Calculated properties

r2SCAN+rVV10 predicts that the reaction O-Zr(NEtMe)3* → O-ZrH(NEtMe)2* + MeN=CHMe (β-hydride elimination; following O-H* + Zr(NEtMe)4 → O-Zr(NEtMe)3* + HNEtMe; the grafted Zr is bonded to one O and one OH of the surface) on α-cristobalite SiO2(101) with 4.9 single silanols per nm² (1.63 nm² cell) (remark: charges from the smooth valence density) has a q_Bader(reacting Zr) at the TS of 2.44 e, a q_Bader(reacting C) at the TS of 0.61 e, a q_Bader(reacting N) at the TS of -1.35 e and a q_Bader(reacting H) at the TS of -0.45 e.

r2SCAN+rVV10 gives the ligand transfer F* + CH3COOH → CH3COO* + HF, which hands CH3COO to a top Zr atom (originally bonded to 6 F) on (100) face of β-ZrF4 (1.54 nm² surface cell) a Bader charge of the reacting Zr at the TS of 2.88 e, a Bader charge of the reacting F at the TS of -0.76 e and a Bader charge of the reacting H at the TS of 0.77 e.